DFT results

* monoclinic Bi2GaScS6 [Pm]: r2SCAN average volume per atom 25 Å³ per atom
* orthorhombic silicon carbide (SiC) [Imm2]: mTASK calculated band gap 1.1 eV; vs experimental value: SiC (phase not stated): band gap = 3.26 eV
* tetragonal Al2CuTi [P4/mmm], on the lattice of ScCuAl2: revTPSS DOS near EF (about ±0.2 eV) 0.524 states/eV per atom, mean Fermi speed 4.293 10⁵ m/s
* rhombohedral Al4In4NAs7 [R3m]: PET-MAD-S 1.6 (machine-learned potential) lowest optical phonon frequency at Γ (imaginary shown as negative) 26.56 cm⁻¹